First-principles data

S at the bcc W Σ5 (310)[001] symmetric tilt GB (on the most open W site of the GB, 1 solute/0.79 nm²) was studied in r2SCAN meta-GGA (remark: this method missed its lab check), where its segregation energy from a substitutional site in bulk W (negative if bound) equals -1.73 eV.